| compound | space group | system | functional | remark | surface energy [J m-2] |
|---|---|---|---|---|---|
| AlZnY₂ (110) surface | P4/mmm | 7.5 Å thick film | HSE12+SOC | doubtful: it includes the strain energy of another functional's geometry | 1.22 |
| ZnO | I4/m | (100) surface, 8.2 Å film | WC | doubtful: it includes the strain energy of another functional's geometry | 0.85 |
| SnAg₂Ba₂ (010) surface | C2/c | 6.3 Å thick film | r²SCAN | - | 0.65 |
| In4AlAs3Sb2 | Cm | (010) surface, 8.7 Å film | PET-MAD-S 1.6 (machine-learned potential) | - | 0.52 |
| Mo₃V₄ (0001) surface | R3̄m | 6.2 Å thick film | HSE06 | doubtful: it includes the strain energy of another functional's geometry | 3.47 |
| ordered Mg₀.₅Zn₀.₅Se₀.₇₅Te₀.₂₅ (010) surface | Cm | 10.4 Å thick film | LDA | doubtful: it includes the strain energy of another functional's geometry | 0.48 |
| V₃Ti (100) surface | P4/nmm | 4.5 Å thick film | MEAM (force field) | - | 2.81 |
| ScCuSe2 | P3m1 | (11-20) surface, 7.8 Å film | MACE-MPA-0 (machine-learned potential) | - | 0.47 |
| BiAuPtBaSb (010) surface | P2₁/m | 9.6 Å thick film | MACE-MPA-0 (machine-learned potential) | - | 0.51 |
| Ni₅Mn (100) surface | Cmmm | 3.5 Å thick film | MEAM (force field) | - | 1.90 |
| MgPbSe2 | R3m | (11-20) surface, 6.0 Å film | r²SCAN | - | 0.41 |
| PdCo₄ (112̄0) surface | R3̄m | 5.1 Å thick film | r²SCAN | - | 2.11 |
| AuGa | Pnma | (110) surface, 9.3 Å film | PBEsol | - | 0.95 |
| ZnNi₄ (110) surface | I4/m | 11.7 Å thick film | PBEsol | - | 2.81 |
| Ba₂P (001) surface | Fd3̄m | 6.6 Å thick film | PET-OMAD-S (machine-learned potential) | - | 0.23 |
| BiCuCa (101̄0) surface | P6₃mc | 15.9 Å thick film | PBEsol | - | 1.01 |
| GaPd₅Pt₆ (001) surface | Immm | 5.8 Å thick film | PBEsol | - | 2.06 |
| MgBe2P2 | P-3m1 | (11-20) surface, 12.7 Å film | PBEsol+D3(BJ) | doubtful: it includes the strain energy of another functional's geometry | 1.41 |
| MnPdTe4 | C2/m | (010) surface, 6.0 Å film | HSE06 | doubtful: it includes the strain energy of another functional's geometry | 0.40 |
| Bi₂Ti₆N (0001) surface | P3̄m1 | 19.2 Å thick film | HSE06 | doubtful: it includes the strain energy of another functional's geometry | 1.61 |
| NiSiP₂ (112̄0) surface | P3m1 | 5.2 Å thick film | HSE03 | doubtful: it includes the strain energy of another functional's geometry | 0.90 |
| AuTi₆As₂ (101̄0) surface | P6̄2m | 18.2 Å thick film | HSE06 | doubtful: it includes the strain energy of another functional's geometry | 2.09 |
| CuInS2 | Pnma | (010) surface, 9.5 Å film | PBEsol | - | 0.49 |
| ordered Cd₀.₂Hg₀.₈S (010) surface | Cm | 4.2 Å thick film | PET-MAD-S 1.6 (machine-learned potential) | - | 0.24 |